Calculated properties

r2SCAN with HSE06 band edges gives N on O's site in MgZn2O3 (Imm2) (site 4d at 0 0.17 0.75) a number of unpaired electrons (q = +1) of 2, a number of unpaired electrons (q = 0) of 1 and a number of unpaired electrons (q = -1) of 0.00.